{"formula": "rhombohedral LaAlO3", "sg": "R-3c", "case": "interstitial Si", "xc": "DD-RSH-CAM", "Si–O nearest-neighbour bond length for charge +4 [Å]": 1.57, "Si–O nearest-neighbour bond length for charge +2 [Å]": 1.77, "Si–O nearest-neighbour bond length for charge +1 [Å]": 1.84, "Si–O nearest-neighbour bond length for charge 0 [Å]": 1.85}